r2SCAN+rVV10 predicts that the removal of one surface atom as GeF2(g) on F-exchanged Ge(100)-(2×1):Cl (one Cl per dimer atom) with 1.6 Cl per nm² converted to F (1.28 nm² surface cell) (remark: not checked against measurements; an upper bound) has a ΔE_removal at the most favorable site found, with any ligands drawn from the surface of 2.82 eV.

rev-vdW-DF2//r2SCAN+rVV10 gives the removal of one surface atom as In(g) on initially bare InP(110), after adsorbing 2.0 O per nm² (1.47 nm² cell) (remark: not checked against measurements; a rebuilt layer, which a real surface needn't reach; an upper bound) a ΔE_removal at the most favorable site found, with any ligands drawn from the surface of 4.69 eV.

r2SCAN+rVV10 predicts that the removal of one surface atom as SiCl2(g) on OH-capped Si(111) with 2.6 OH per nm² swapped for Cl (one OH on every top Si before exchange) (1.15 nm² surface cell) (remark: not checked against measurements; an upper bound) has a ΔE_removal at the most favorable site found, with any ligands drawn from the surface of 5.58 eV.

r2SCAN+rVV10 gives the removal of one surface atom as SrCl2(g) on clean SrO-terminated tetragonal SrTiO3(001) surface after substitution of 0.8 O nm⁻² by 2 Cl each (1.21 nm² surface cell) (remark: not checked against measurements; an upper bound) a ΔE_removal at the most favorable site found, with any ligands drawn from the surface of 6.13 eV.

RPBE//r2SCAN+rVV10 gives the removal of one surface atom as Si(g) on 4H-SiC(000-1) slab whose top C atoms each carry one H, after adsorbing 1.0 O per nm² (0.98 nm² surface cell) (remark: not checked against measurements; a rebuilt layer, which a real surface needn't reach; an upper bound; on the hexagonally stacked one of this polytype's two terraces) a ΔE_removal at the most favorable site found, with any ligands drawn from the surface of 7.70 eV.

rev-vdW-DF2//r2SCAN+rVV10 predicts that the removal of one surface atom as GaCl3(g) on GaN(10-10), with one NH2 on each top Ga and one H on each top N, after replacing 4.1 NH2 per nm² by Cl (0.99 nm² cell) (remark: not checked against measurements; an upper bound) has a ΔE_removal at the most favorable site found, with any ligands drawn from the surface of 8.90 eV.

r2SCAN+rVV10 gives the removal of one surface atom as CF4(g) on diamond(100)-(2×1), with one H on each dimer atom, after replacing 11.9 H per nm² by F (1.01 nm² surface cell) (remark: not checked against measurements; an upper bound) a ΔE_removal at the most favorable site found, with any ligands drawn from the surface of 7.24 eV.

r2SCAN+rVV10 gives the removal of one surface atom as Rh(g) on S adsorbed on clean Rh(111), coverage 5.4 nm⁻² (0.75 nm² surface cell) (remark: not checked against measurements; an upper bound; r2SCAN+rVV10's magnetism here may be an artefact) a ΔE_removal at the most favorable site found, with any ligands drawn from the surface of 7.43 eV.

RPBE//r2SCAN+rVV10 gives the removal of one surface atom as Nb(g) on initially bare NbN(100) after substitution of 7.7 N per nm², each by 3 F (0.78 nm² surface cell) (remark: not checked against measurements; a rebuilt layer, which a real surface needn't reach; an upper bound; its electronic state is in doubt; r2SCAN+rVV10's magnetism here may be an artefact; the slab may be too thin) a ΔE_removal at the most favorable site found, with any ligands drawn from the surface of 8.78 eV.

r2SCAN+rVV10 gives the removal of one surface atom as ZrF4(g) on initially bare ZrN(100) after substitution of 2.4 N per nm², each by 3 F (0.84 nm² surface cell) (remark: not checked against measurements; an upper bound) a ΔE_removal at the most favorable site found, with any ligands drawn from the surface of 5.56 eV.

rev-vdW-DF2//r2SCAN+rVV10 predicts that the removal of one surface atom as Ga(g) on O-covered GaAs(110) at a coverage of 2.2 O atoms/nm², starting from the clean surface (1.35 nm² surface cell) (remark: not checked against measurements; a rebuilt layer, which a real surface needn't reach; an upper bound) has a ΔE_removal at the most favorable site found, with any ligands drawn from the surface of 5.80 eV.

HSE06//r2SCAN+rVV10 gives the removal of one surface atom as SiF4(g) on reorganized amorphous SiO2 surface with free OH sites after HF adsorption to a coverage of 5.5 nm⁻² (1.45 nm² surface cell) (remark: not checked against measurements; a rebuilt layer, which a real surface needn't reach; an upper bound; one patch of a glass that a learned potential made) a ΔE_removal at the most favorable site found, with any ligands drawn from the surface of 1.06 eV.

rev-vdW-DF2//r2SCAN+rVV10 predicts that the removal of one surface atom as SiH3(g) on initially bare Si0.5Ge0.5(100), with buckled dimers (p(2×2)), after adsorbing 13.1 H per nm² (1.23 nm² cell) (remark: not checked against measurements; a rebuilt layer, which a real surface needn't reach; an upper bound; one random arrangement of the alloy) has a ΔE_removal at the most favorable site found, with any ligands drawn from the surface of 2.80 eV.

rev-vdW-DF2//r2SCAN+rVV10 predicts that the removal of one surface atom as WBr(g) on initially bare W(110), after adsorbing 10.6 Br per nm² (0.85 nm² cell) (remark: not checked against measurements; an upper bound) has a ΔE_removal at the most favorable site found, with any ligands drawn from the surface of 8.30 eV.

r2SCAN+rVV10 gives the removal of one surface atom as TiBr4(g) on initially bare anatase TiO2(001), after replacing 7.0 O per nm² by 2 Br each (1.28 nm² cell) (remark: not checked against measurements; a rebuilt layer, which a real surface needn't reach; an upper bound; the starting surface has a lower form) a ΔE_removal at the most favorable site found, with any ligands drawn from the surface of 0.02 eV.

RPBE//r2SCAN+rVV10 predicts that the removal of one surface atom as AlF3(g) on fluorinated α-Al2O3(0001) (15.3 bridging F/nm²) after adsorption of 5.8 HF/nm² (1.37 nm² surface cell) (remark: not checked against measurements; a rebuilt layer, which a real surface needn't reach; an upper bound) has a ΔE_removal at the most favorable site found, with any ligands drawn from the surface of 2.58 eV.